Within r2SCAN+rVV10, tetragonal (P42/nmc) Hf0.5Zr0.5O2 with Mg on 3.12% of the cation sites, compensating vacancies on 1.56% of the O sites and uncompensated vacancies on 3.12% of the O sites (stress-free, one quasi-random Zr16Hf15MgO61 cell) (remark: the tetragonal cell is distorted, and is tetragonal only on average) is found to have a mean net Bader charge of Mg of 1.77 e, a mean net Bader charge of Hf of 2.71 e, a mean net Bader charge of Zr of 2.57 e and a mean net Bader charge of O of -1.37 e.

Within r2SCAN+rVV10, vacancy-compensated Mg-doped Pca2₁ ZrO2, Mg on 3.12% of cation sites and vacancies on 1.56% of O sites (epitaxially strained to the (001) plane of the polar phase at 0% biaxial strain, in its own lowest-energy orientation, single Zr31MgO63 SQS) is found to have a mean net Bader charge of Mg of 1.77 e, a mean net Bader charge of Zr of 2.69 e and a mean net Bader charge of O of -1.35 e.

Within r2SCAN+rVV10, tetragonal (P42/nmc) Hf0.5Zr0.5O2 with Mg on 6.25% of the cation sites and compensating vacancies on 3.12% of the O sites (clamped to the polar phase's (001) plane at +2% biaxial strain, in its own lowest orientation, one quasi-random Hf15Zr15Mg2O62 cell) (remark: the tetragonal cell is distorted, and is tetragonal only on average) is found to have a mean net Bader charge of Mg of 1.77 e, a mean net Bader charge of Hf of 2.72 e, a mean net Bader charge of Zr of 2.69 e and a mean net Bader charge of O of -1.37 e.

antipolar o-Hf0.5Zr0.5O2 (Pbca) with 3.12% Mg cation substitution compensated by 1.56% vacancies on the O sublattice (epitaxially strained to the (111) plane of the polar phase at -2% biaxial strain, in its own lowest-energy orientation, single Zr16Hf15MgO63 SQS) was studied in r2SCAN+rVV10, where its mean net Bader charge of Mg equals 1.76 e, its mean net Bader charge of Hf equals 2.72 e, its mean net Bader charge of Zr equals 2.69 e and its mean net Bader charge of O equals -1.36 e.